First-principles data

According to rVV10, TiVMoTe6 (space group #8) (remark: doubtful: the cell and its end members may not have kept one structure) has an energy of mixing from V2MoTe6 and Ti2MoTe6 in the C2/m structure of 3.892 meV/atom.